*RhCl(PF3)2 → *Rh(PF3)2 + *Cl on Rh(111) predosed with boron to 23.5 atoms nm⁻², cell cross-section 1.57 nm^2 / harmonic transition-state theory on optB88-vdW//rev-vdW-DF2 (remark: the same calculation in rev-vdW-DF2 missed its lab check on clean surfaces' barriers; the surface itself rearranges; a bond is so stretched that an adsorbate may be little more than its pieces; the layer rearranges into a higher form than its reference, and a lower one may exist; it may split as it lands; the layer has a lower arrangement that the search missed; the search may have missed a lower arrangement of the layer; no saddle, and the path may rise further; may be too fast, as any rise to the separated fragments isn't counted) / log10(kf/s⁻¹) at 200 °C 10.3 / log10(kf/s⁻¹) at 300 °C 10.6 / log10(kf/s⁻¹) at 400 °C 10.8